[r2SCAN+rVV10//rev-vdW-DF2] MoOI2 on Si/Mo(110) at an Si precoverage of 14.3 atoms/nm², slab area 1.12 × 10⁻¹⁴ cm² per cell (remark: the same calculation in rev-vdW-DF2 missed its lab check on clean surfaces; the surface itself rearranges; an adsorbed state may be short-lived): E_ads − E_ads(clean surface), positive if weaker = 2.62 eV
[DFT (PBEsol)] Ru (P6_3/mmc, #194), alternating A- and B-type close-packed steps on the (0001) surface, unreconstructed monatomic steps, vicinal (0 1 -1 12) surface, terrace width 14.0 Å, averaged over the two alternating steps and over Ru atoms with coordination number 7 (cutoff 3.15 Å): displacement Δz from the ideal bulk site along the outward normal of the vicinal surface = -0.14 angstrom, mean signed deviation of bond lengths from their bulk values = -2.5 %, occupied d-band center relative to the Fermi level = -2.57 eV
[HSE06 on r2SCAN geometries] amorphous InGaZnO4 of low density (5.24 g/cm³), O atom (bonded to 1 Ga and 2 Zn at 1.81 to 1.98 Å), defect-free, quenched sample 6 (remark: such values missed their lab check; a learned potential made the glass): electric quadrupole coupling constant C_Q of the O-17 nucleus = 5.57 MHz
[rev-vdW-DF2] single W atom on freestanding 1H-NbS2 monolayer with one S vacancy in the top S layer (remark: the same calculation in r2SCAN+rVV10 missed its lab check; a lower state that displaces an atom of the sheet isn't counted): Eb at the lowest-energy site, relative to the free atom (positive = bound) = 6.56 eV, formation energy at the most stable site, referenced to bulk W = 2.18 eV, energy at the most stable site relative to an adatom on the pristine sheet = 0.83 eV
[rev-vdW-DF2] Ru_Co in CoSi(100) (Co/Si-terminated, site depth 3.0 Å): height of Ru relative to the top atomic plane of the clean surface = -3.03 angstrom, off-centre displacement of the ruthenium atom = 0.03 angstrom, d_min(Ru–Si) = 2.36 angstrom, d_min(Ru–Co) = 2.70 angstrom, net Bader charge of Ru = -1.00 e, Δr_max (host atoms) = 0.09 angstrom
[DFT-LDA] polar orthorhombic ZrO2 (space group 29) with cation-site Er at 12.5% and compensating O vacancies on 3.12% of the O sublattice, stress-free, one Zr28Er4O62 SQS, monodomain, 1 = long axis, 3 = polarization direction with fluorite as the nonpolar reference (remark: not checked against measurements; a more distorted form of the stress-free polar phase is lower): piezoelectric coefficient d33 = -3.1 pm/V, piezoelectric coefficient d31 = 5.0 pm/V, piezoelectric coefficient d32 = -4.2 pm/V, piezoelectric coefficient d15 = 1.9 pm/V, piezoelectric coefficient d24 = 12.8 pm/V, effective thin-film piezoelectric constant d33,f, clamped in plane, along c = -2.88 pm/V
[transition-state theory on ωB97M-V//r2SCAN+rVV10] amorphous SiO2 surface bearing 4.1 OH groups per nm², reaction OH* + AcOH → OAc* + H2O (AcOH = acetic acid), at a gas pressure of 10 Pa, in a 1.45 nm² simulation cell (remark: r2SCAN+rVV10 missed its lab check on sticking probabilities; one patch of a glass that a learned potential made; the slab has a lower form): Arrhenius activation energy at 250 °C, relative to the adsorbed state = 1.06 eV, lg(k/s⁻¹) for the reaction starting from the adsorbed state, 250 °C = 2.0, log10(k_rev/s⁻¹) at 250 °C = 5.9, lg of the reactive collision probability at the surface at 250 °C = -6.6
[ωB97M-V/SMD//B3LYP-D4] aqueous oxidation of the Si-Si bond of Si(OH)-Si at a corner of a ten-atom cage cut from silicon and capped with H, as on a (111) face (a cluster model of silicon) by H2O2, reactants plus 3 explicit H2O, etchant conc. 1 M, multistep oxidative route (remark: this method missed its lab check): electronic energy of the post-reaction complex with respect to the separated reactants = -544.4 kJ/mol
[RPBE ΔSCF on r2SCAN+rVV10 geometries] clean Al(111) surface, C atom (bonded to 2 H, O and C) of intact adsorbed EtOH, 0.91 nm⁻² coverage (remark: its lab check passed, but had no case like this; the hole is probably overscreened in this small cell): C 1s BE (vs. EF, one-point calibration to experiment) = 287.25 eV
[rev-vdW-DF2] atomic Cu adsorbed on Al-terminated θ-CuAl2(001) precovered with 8.2 Cl per nm², slab area 1.46 × 10⁻¹⁴ cm² per cell (remark: this method missed its lab check on clean surfaces; the surface itself rearranges; an adsorbed atom has sunk below the surface): formation energy relative to the Cu bulk phase = -0.44 eV, E_ads − E_ads(clean surface), positive if weaker = -0.84 eV
[rev-vdW-DF2] Sn(C14H22N2) as a crystalline solid, molecular crystal, space group Cmcm, 2 formula units per primitive cell (remark: this method missed its lab check on differences between like compounds; melting and decomposition are ignored; this method overstates metal-organics' vapor pressures, on average over tenfold; this functional's sublimation energies depend on the pseudopotentials): log10(p_vap/Pa) at 25 °C = -3.6, log10(p_vap/Pa) at 100 °C = 0.3, log10(p_vap/Pa) at 150 °C = 2.0, log10(p_vap/Pa) at 200 °C = 3.4, sublimation temperature at 1 Torr vapor pressure = 426 K
[r2SCAN-D4//ωB97X-D3(BJ)] gas-phase dissociative electron attachment e⁻ + SnMe2Br2 → SnMe2Br + Br⁻ (remark: not checked against measurements): thermodynamic threshold energy at 0 K = 0.12 eV
[r2SCAN meta-GGA] Si, complex formed by a substitutional Se atom and O in an interstitial position (Se_Si–O_i), spin magnetic moments of 0 and 1 μB in charge states +2 and +1, respectively (remark: this method missed its lab check): (+/2+) double donor level above the valence band = 0.27 eV, (+/2+) double donor level below the conduction band = 0.51 eV
[r2SCAN meta-GGA] a-Ga2O3, Ga atom (neighbours O at 1.89, 1.89, 1.90, 1.95 and 2.14 Å; nearest metal Ga at 2.87 Å; 4.27 Å from the defect) at an O vacancy holding one H (charge 0; as H on metal; the missing O was bonded to 3 Ga; nearest metals Ga at 1.6 Å, Ga at 1.8 Å, Ga at 2.0 Å, Ga at 3.2 Å and Ga at 3.4 Å) (remark: not checked against measurements; a learned potential made the glass; this method's Ga and In couplings were 30 to 70% too small in two measured radicals; the isotropic part lacks core polarization; this form is never the stable one in HSE06): ⁶⁹Ga Fermi-contact hyperfine constant = 86.8 MHz, principal ⁶⁹Ga hyperfine coupling constant of smallest magnitude = 83.7 MHz, ⁶⁹Ga hyperfine principal value (intermediate in magnitude) = 84.1 MHz, ⁶⁹Ga hyperfine principal value (largest in magnitude) = 92.6 MHz
[ωB97M-V//ωB97X-D3(BJ)] dissociative ionization of gaseous SbOF into SbO + F⁺ + 2 e⁻ by electron impact (remark: not checked against measurements): thermodynamic threshold energy at 0 K = 22.09 eV
[ωB97M-V//ωB97X-D3(BJ)] production of NCO⁻ plus MgCl by dissociative attachment of a free electron to vapor-phase MgCl(NCO) (remark: not checked against measurements): thermodynamic threshold energy at 0 K = 1.27 eV